- bare Ta(110), F atom (in F4Mo; bonded to Mo, and to Ta of the surface; one of 4 alike) of reacted MoF6 (split into F4Mo (on Ta) and 2 × F (on Ta)), coverage 0.81 per nm²: r²SCAN ΔSCF on r²SCAN+rVV10 geometries (remark: not checked against measurements; other products may be lower) ΔBE(F 1s) vs. F bonded to Mo in MoF6(g) (adsorbate-free surface work function Φ added) -3.67 eV, F 1s BE shift, initial-state part (adsorbate-free surface WF added, reference: F bonded to Mo in gas-phase MoF6) -0.93 eV, F 1s BE shift due to final-state effects, referenced to F bound to Mo in MoF6 vapor (WF of the adsorbate-free surface added to the BE) -2.74 eV